DFT results

formula  symmetry  system  method  result
YCuAsP  P4/nmm  (100) surface, 7.6 Å film  DFT (r2SCAN)  D(E) averaged from about 0.2 eV below to about 0.2 eV above EF 0.334 states/eV per atom
MnP-type WP(100) surface  -  film 8.6 angstroms in thickness  DFT (PBE)  D(E) averaged from about 0.2 eV below to about 0.2 eV above EF 0.560 states/eV per atom
CuCo(112̄0) surface  P6̄m2  film 6.2 angstroms in thickness  DFT (PBEsol)  D(E) averaged from about 0.2 eV below to about 0.2 eV above EF 1.087 states/eV per atom; spin polarization near the Fermi level -73.79 %; maximum local spin moment 1.853 μB
Ag3Cd  P63/mmc  (0001) surface, 9.5 Å film  DFT (PBEsol)  D(E) averaged from about 0.2 eV below to about 0.2 eV above EF 0.443 states/eV per atom
monoclinic CoGe  C2/m  -  DFT (r2SCAN)  D(E) averaged from about 0.2 eV below to about 0.2 eV above EF 0.491 states/eV per atom
GaMg₂Li  Fm3̄m  -  DFT (PBEsol)  D(E) averaged from about 0.2 eV below to about 0.2 eV above EF 0.248 states/eV per atom; mean magnitude of the group velocity on the Fermi surface 6.578 10⁵ m/s
TaAlCSi  R3m  -  AM05  D(E) averaged from about 0.2 eV below to about 0.2 eV above EF 0.258 states/eV per atom; mean magnitude of the group velocity on the Fermi surface 6.496 10⁵ m/s
alpha-MoSi₂  -  -  LDA (VWN)  D(E) averaged from about 0.2 eV below to about 0.2 eV above EF 0.088 states/eV per atom